DFT results

Compound & Case & Theory & Remark & Share of the conduction band edge on Mo [%] & Spin splitting of the conduction band edge (minority minus majority) [eV] \\
\hline
SnO2 (P42/mnm) with Mo on 3.12% of the Sn sites (8.6×10²⁰ cm⁻³) & periodic array of neutral dopants, at the undoped r2SCAN lattice, no spin-orbit coupling & TASK on r²SCAN geometries & not checked against measurements & 0.5 & 0.018 \\
SnO$_2$ (tetragonal, P42/mnm) with 2.08% Mo occupancy of the Sn site (5.7×10²⁰ cm⁻³) & neutral dopants in a periodic supercell, undoped r2SCAN lattice parameters, without SOC & LAK on r²SCAN geometries & not checked against measurements & 0.4 & 0.005 \\
heavily molybdenum-doped ZnO (P63mc, 6.25% of the zinc replaced, 2.6×10²¹ dopant atoms/cm³) & neutral dopants in a periodic supercell, undoped r2SCAN lattice parameters, without SOC & LAK on r²SCAN geometries & not checked against measurements & 3.2 & 0.094 \\